Calculated properties

r2SCAN+rVV10 gives a single CO<sub>2</sub> molecule on suspended monolayer h-BN perforated by a triangular nine-atom (B_6N_3) pore, with one H bonded to each of its 9 edge atoms (at the TS for diffusion through the layer) a widening of the opening (mean in-plane move of the nearest H atoms away from the guest) of 0.07 Å and a widening of the opening (mean in-plane move of the nearest N atoms away from the guest) of 0.05 Å.